Calculated properties

wurtzite InSb in P63mc, (11-20) surface, 4.6 Å film by WC (remark: doubtful: it includes the strain energy of another functional's geometry) → surface energy σ 0.38 J m⁻²
orthorhombic Cd3SeS2 in Cmc21 by r2SCAN meta-GGA → mean atomic volume 26.6 Å³ per atom